According to r2SCAN+rVV10 on rescaled PBEsol geometries, the A step (close-packed, with a square microfacet) on the (111) surface of cubic cobalt metal (Co) (space group #225) (vicinal model: unreconstructed (112), single-height steps, terrace width = 5.7 Å) (remark: such dipoles came out smaller than the few measured ones) has a step-edge dipole p_step per unit cell along the step (positive if the work function drops) of 0.201 D.
At the LDA on rescaled PBEsol geometries level, the open step along [11-2] on the (111) surface of cubic nickel (Ni) (space group #225) (vicinal model: unreconstructed (243), single-height steps, terrace width = 7.3 Å) (remark: such dipoles came out smaller than the few measured ones) shows a step-edge dipole p_step per unit cell along the step (positive if the work function drops) of 0.311 D.
At the DFT (PBEsol) level, the open step along [11-2] on the Ti-ended (111) surface of cubic titanium(III) nitride (TiN) (space group #225) ((153) vicinal, unreconstructed one-layer step, 4.5 Å wide terraces, next-to-lowest PBEsol energy edge termination at midpoint chemical potentials, least-coordinated Ti having 2 neighbours, no excess of either element) (remark: such dipoles came out smaller than the few measured ones) shows a step-edge dipole p_step per unit cell along the step (positive if the work function drops) of 0.931 D.
At the RPBE on rescaled PBEsol geometries level, the step along [-111] on the (211) surface of W (space group Im-3m) (unreconstructed, one layer high, from the vicinal (523) surface with terraces 11.2 Å wide) (remark: rough, as it depends on the slab's thickness; such dipoles came out smaller than the few measured ones) shows a step-edge dipole p_step per unit cell along the step (positive if the work function drops) of -0.036 D.